Calculated properties

Q: What does HSE06 on r2SCAN geometries give for an O atom (bonded to 1 In, 1 Ga and 2 Zn; 3.36 Å from the defect) at an O vacancy (charge +2; the missing O was bonded to 1 In, 2 Ga and 1 Zn; nearest metals In at 2.3 Å, Zn at 2.4 Å, Ga at 2.6 Å, Ga at 2.7 Å and Ga at 3.1 Å) in a-In–Ga–Zn–O with cation ratio In:Ga:Zn = 3:2:1 (remark: such values missed their lab check; a learned potential made the glass)?
A: The quadrupole coupling C_Q of ¹⁷O is -2.65 MHz.

Q: What does LAK on r2SCAN geometries give for an O atom (bonded to 4 In; 2.95 Å from the defect) at an O vacancy (charge 0; the missing O was bonded to 2 In and 2 Zn; nearest metals In at 1.3 Å, Zn at 2.1 Å, In at 2.4 Å, Zn at 3.1 Å and Zn at 3.1 Å) in amorphous In-Ga-Zn oxide (In:Ga:Zn = 2:1:3) (remark: such values missed their lab check; a learned potential made the glass)?
A: The quadrupole coupling C_Q of ¹⁷O is 2.87 MHz.

Task: estimate the r2SCAN meta-GGA result for an O atom (bonded to 4 In at 2.11 to 2.28 Å) (the higher in coupling of 2 such) in a-In-Zn-O (cation ratio In:Zn = 2:1) (undefected host, quenched structure no. 4) (remark: such values missed their lab check; a learned potential made the glass).
Answer: quadrupole coupling C_Q of ¹⁷O 1.95 MHz and field-gradient asymmetry η 0.76

Q: What does HSE06 on r2SCAN geometries give for an O atom (bonded to 3 In and 1 Zn; to 2 In, 1 Ga and 1 Zn without the defect; 3.72 Å from the defect) at interstitial H (charge +1; as a hydroxyl; nearest metals Zn at 2.4 Å, Zn at 2.5 Å, Zn at 2.7 Å, Zn at 2.8 Å and Ga at 3.1 Å) in a-In–Ga–Zn–O with cation ratio In:Ga:Zn = 3:1:2 (remark: such values missed their lab check; a learned potential made the glass)?
A: The quadrupole coupling C_Q of ¹⁷O is 3.47 MHz.

Task: estimate the r2SCAN meta-GGA result for an O atom (bonded to 2 In, 1 Ga and 2 Zn at 2.08 to 2.33 Å) in amorphous In-Ga-Zn oxide (In:Ga:Zn = 3:1:1) (defect-free, quenched sample 8) (remark: such values missed their lab check; a learned potential made the glass).
Answer: quadrupole coupling C_Q of ¹⁷O 2.14 MHz and field-gradient asymmetry η 0.87

Task: estimate the r2SCAN meta-GGA result for an O atom (bonded to 2 Ga and 1 Zn; 2.93 Å from the defect) at interstitial H (charge -1; as a hydroxyl; nearest metals Ga at 2.3 Å, Zn at 2.4 Å, Zn at 2.7 Å, In at 2.8 Å and Ga at 2.8 Å) in amorphous In-Ga-Zn oxide (In:Ga:Zn = 1:3:2) (remark: such values missed their lab check; a learned potential made the glass; metals trap two of the electrons, and in HSE06 such forms are almost never as stable as charge +1; includes a lasting rearrangement of the glass).
Answer: quadrupole coupling C_Q of ¹⁷O 5.06 MHz and field-gradient asymmetry η 0.47

Q: What does r2SCAN meta-GGA give for an O atom (neighbours Ga at 1.83 Å (which has 4 O), Ga at 1.87 Å (4 O), Zn at 1.93 Å (3 O); 2.88 Å from the defect) at an O vacancy holding two H (charge 0; as two H on metals; the missing O was bonded to 2 Ga and 1 Zn; nearest metals Ga at 1.8 Å, Ga at 2.1 Å, Zn at 2.1 Å, Ga at 3.5 Å and Zn at 3.7 Å) in a-Ga-Zn-O (cation ratio Ga:Zn = 1:1) (remark: such values missed their lab check; a learned potential made the glass)?
A: The quadrupole coupling C_Q of ¹⁷O is 5.36 MHz and the field-gradient asymmetry η is 0.14.

Task: estimate the HSE06 on r2SCAN geometries result for an O atom (bonded to 2 Ga and 2 Zn at 1.88 to 2.24 Å) in a-Ga-Zn-O (cation ratio Ga:Zn = 2:1) (undefected host, quenched structure no. 6) (remark: such values missed their lab check; a learned potential made the glass).
Answer: quadrupole coupling C_Q of ¹⁷O -2.93 MHz